1. Si DB (back bonds: 2 Ge, 1 O) near the HfO2/SiO2/Si0.75Ge0.25(001) interface (Si0.75Ge0.25 pseudomorphic to Si), 0.4 Å into the Si0.75Ge0.25 from interface 4, the lower (001) face of Si0.75Ge0.25 against SiO2, total charge +1, reaction: Si-H → bare Si + H on a nearby anion: r²SCAN (remark: one path at one site in one model; the products have a lower arrangement; the same calculation in HSE06 missed its lab check) energy of the final state relative to the neutral passivated site alone and a hole at the valence-band edge of Si0.75Ge0.25 2.65 eV